DFT-LDA run on Mn5Fe2Co3 (space group P4/mmm) finished: magnetic moment = 1.82 μB/atom